crystal	space group	system	method	remark	site spin magnetisation (Voronoi-cell integration) [electrons]
3C-silicon carbide	F-43m	substitutional cobalt on the silicon site (Co$_{\mathrm{Si}}$), 3C polytype, charge 0, spin 1/2, about Cs symmetry, nucleus: Si with 4 C at 1.87 to 1.89 Å, 3.13 Å from the atom with the most spin, mean of 2 alike	r2SCAN on HSE06 geometries	-	0.014
alpha-alumina	R-3c	vacancy-carbon pair (V$_{\mathrm{Al}}$–C$_{\mathrm{Al}}$), charge +1, spin 3/2, about C1 symmetry, nucleus: C with 3 O at 1.28 to 1.29 Å, part of the defect, 6.88 Å from the atom with the most spin	r2SCAN on HSE06 geometries	a state with opposed spins is lower; the ground state is unsure	-0.001
zircon-type hafnium silicate	-	vacancy-phosphorus pair (V$_{\mathrm{O}}$–P$_{\mathrm{Si}}$), charge 0, spin 1/2, about Cs symmetry, nucleus: Si with 4 O at 1.62 to 1.63 Å, 3.59 Å from the atom with the most spin	DD-PBE0 on HSE06 geometries	this charge is never the stable one	0.009
diamond-cubic Ge	Fd-3m	Cd on Ge's site, at the measured lattice, charge 0, spin 1, about C3v symmetry, nucleus: Ge with 3 Ge at 2.41 to 2.44 Å and 1 Cd at 2.57 Å, with the most spin, mean of 3 alike	DD-PBE0 on HSE06 geometries	probably depends on the cell's size; sensitive to the k-mesh	0.140